Computed values

| formula | symmetry | theory | remark | result |
|---|---|---|---|---|
| NaSr2CsCl6 | R3 | LDA | doubtful: it includes the strain energy of another functional's geometry | formation energy -2.4 eV/atom |
| Pb2SnBr6 | R-3m | HSE06 | - | calculated smallest direct gap 3.063 eV |